Calculated properties

water attack facilitated by NH$_{3}$(aq) on the SiN_x model cluster Si(OH)$_{2}$F-NHSiH$_{3}$ with rupture of the Si–N bond, 3 additional explicit water molecules, 1 M etchant, associative mechanism by B3LYP-D4/C-PCM (remark: this method missed its lab check; ωB97M-V's Si-N barriers are far below those from measured etch rates) → ΔG(lower → upper point) at T = 25 °C using the barrier-determining pair from ωB97M-V 42.6 kJ/mol
diffusion of the O vacancy along the Σ13 (510)[001] symmetric tilt grain boundary in rock-salt MgO, net charge +2 e by r2SCAN meta-GGA (remark: this method missed its lab check; no finite-size charge correction) → E$_{m}$ along [001] 1.47 eV, E$_{m}$ along [1$\bar{5}$0] 2.33 eV, migration barrier along the easiest direction, referenced to bulk -0.76 eV
the reaction Si2Cl6* → SiCl2SiCl3* + Cl* on Si-terminated IrSi(011) (axes b < a < c) precovered with 2.5 CH2CHCH2 per nm², 1.57 nm² cell by harmonic transition-state theory on rev-vdW-DF2 (remark: this method missed its lab check on clean surfaces' barriers; the barrier may be too high, as the path starts above the reactants' lowest state; may be too fast, as any rise to the separated fragments isn't counted) → log10(k$_{f}$/s⁻¹) at 200 °C 0.2, log10(k$_{f}$/s⁻¹) at 300 °C 2.3, log10(k$_{f}$/s⁻¹) at 400 °C 3.8, log10 of the reactive sticking coefficient at 300 °C, neglecting site blocking by the layer -10.6
HfZrO$_{4}$ (HZO) (Pc, no. 7), ($\mathrm{Vac_{O}}$–$\mathrm{W_{Hf}}$) defect complex, polar orthorhombic phase, Hf and Zr in alternate (001) planes, charge +1, spin 1/2, on the O site with 2 Hf and 2 Zr at a mean 2.19 Å, about C1 symmetry, nucleus: Zr with 6 O at 2.03 to 2.34 Å, 3.35 Å from the atom with the most spin by HSE06 hybrid DFT → atomic spin population (Voronoi partitioning) -0.009 electrons, s-projected spin magnetization within the atom's PAW sphere -0.001 electrons, p-projected spin magnetization within the atom's PAW sphere -0.001 electrons, d contribution to the site's PAW-sphere spin magnetisation -0.001 electrons
MFM capacitor at V = 0 (film: Pca21 ZrO$_{2}$ (001), both electrodes: Mo (110)), 8 cation planes thick, bcc Mo strained to fit the film, abrupt single-domain model, polarization counted from cubic fluorite, with 1/2 H added for each outermost cation at its top interface, polarized away from the top interface, planes counted from the interface that the polarization points away from by r2SCAN+rVV10 (remark: not checked against measurements) → Fermi-level density of states of cation layer 7 0.0075 per eV per cation, Fermi-level density of states of cation layer 8 0.15 per eV per cation
Cu2O (Pn-3m), Zn on Cu's site next to a vacancy of O, charge -1, atom: Zn with 1 O at 2.01 Å and 2 Cu at 2.44 to 2.58 Å, part of the defect by r2SCAN ΔSCF (remark: such values missed their lab check, which had only other elements; less sure, as charge may have moved towards the hole) → Zn 2p core-level shift with respect to Zn_Cu in the +1 charge state -2.04 eV, final-state component of the Zn 2p CLS (vs. Zn_Cu with q = +1) -0.26 eV
α-cristobalite SiO$_{2}$(101) with 4.9 Q³ silanols/nm², surface O atom (bonded to Si, and to Ta of the adsorbate; 0.1 Å above the adsorbate-free surface's top heavy atom) beside the adsorbed product of the step O-Ta(NMe2)4* + NH3 → O-Ta(NH2)(NMe2)3* + HNMe2 (earlier: Ta(NMe2)5 binds at O-H and loses NMe2 as HNMe2), adsorbed at an areal density of 0.61/nm² by r2SCAN ΔSCF on r2SCAN+rVV10 geometries (remark: its lab check passed, but had no case like this; the product may have lower forms) → E$_{B}$(O 1s) (adsorbate-free surface E$_{vac}$ = 0, calibrated to one experimental line) 536.41 eV, O 1s binding energy shift relative to the substrate peak -1.56 eV, O 1s core-level shift excluding final-state screening, relative to the same line of the substrate -0.72 eV, final-state relaxation term in BE(O 1s) − BE(substrate O 1s) -0.84 eV
otherwise H-covered Si(110), band of the antisymmetric Sn-Cl stretch of Cl bonded to Sn (2 modes per cell) at the reacting site after the step SnCl4(g) → SnCl3* + Cl* (at two bonded surface atoms (bare Si and bare Si)), 1.3 nm² cell by DFT (PBEsol) (remark: not checked against measurements; the product may have lower forms; rough, from few k-points) → integrated IR absorption intensity per cell, summed over both in-plane polarisations 160 km/mol
loss of one H atom from adsorbed CH$_{2}$CHCC to the Si/Ti-terminated Ti$_{5}$Si$_{3}$(0001) surface, leaving CHCHCC* and H* by harmonic transition-state theory on r2SCAN+rVV10//rev-vdW-DF2 (remark: the same calculation in rev-vdW-DF2 missed its lab check on barriers; run without spin, with rev-vdW-DF2's change with spin added; the program warned about an electronic state) → log10(k$_{f}$/s⁻¹) at 200 °C 2.4, log10(k$_{f}$/s⁻¹) at 300 °C 4.2, log10(k$_{f}$/s⁻¹) at 400 °C 5.5, log10 of the site-normalized backward rate constant in s⁻¹ at unit coverages, 300 °C -3.5
gaseous GeCl2(NHMe2), name: dichloro(dimethylamine)germanium by binary-encounter-Bethe (BEB) theory on G0W0 levels//ωB97X-D3(BJ) (remark: not checked against measurements) → energy of the electron-impact ionisation cross-section maximum 67 eV
TiSi$_{2}$ (titanium disilicide) (Cmcm, no. 63), oxygen atoms inserted at random interstitial positions, 6.1 per 100 lattice sites, begun on the site that a later DFT search found by DFT (PBEsol) → shortest O–O distance 2.46 Å, shortest O–Ti distance 2.01 Å, shortest O–Si distance 1.66 Å, shortest Ti–Ti distance 3.11 Å, shortest Ti–Si distance 2.43 Å, shortest Si–Si distance 2.29 Å
amorphous 1:4:1 indium-gallium-zinc oxide, Zn atom (bonded to 4 O; 4.00 Å from the defect) at interstitial H (charge -1; as H on metal; nearest metals Ga at 1.6 Å, Ga at 2.1 Å, In at 3.1 Å, Ga at 3.3 Å and Ga at 3.4 Å) by HSE06 on r2SCAN geometries (remark: such values missed their lab check; a learned potential made the glass; usually not the lowest form at this charge; includes a lasting rearrangement of the glass) → nuclear quadrupole coupling constant C_Q of ⁶⁷Zn 29.3 MHz